Computed values

Compound, Space group, System, Theory, Result
Zr3Zn3O, Fd-3m, -, r2SCAN, maximum on-site magnetic moment 0.04 μ_B; magnetization 0.03 T; magnitude of the spin polarisation P at the Fermi energy 10 %
Ni3Hg2S2, R-3m, -, r2SCAN, ρ_calc 9.17 g/cc; formation energy with respect to competing phases 18 meV atom⁻¹; cohesive energy E_c 3.26 eV/atom; DOS at the Fermi level 0.43 per eV per atom
Ti3GeO(130) surface, "Cmcm, #63", -, r2SCAN, E_surf 1.38 J/m^2
InSb3Te6, "P2_1/m, #11", -, r2SCAN+rVV10, computed bandgap energy 0.16 eV
Sn3RbAs3, "Pnma, #62", temperature: 300, PBEsol, κ_L along the c axis at 300 K from the phonon BTE with PBEsol 0.29 W/mK
TlAg2La3, "P-3m1, #164", -, "r2SCAN, from the optical spectrum", conduction-electron plasma energy 2.76 eV
TiZr3O8, "P-43m, #215", -, r2SCAN, ρ_calc 5.70 g/cc; formation energy with respect to competing phases 18 meV atom⁻¹; cohesive energy E_c 7.33 eV/atom
Pd5Fe(100) surface, "Cmmm, #65", -, r2SCAN, work function 4.81 eV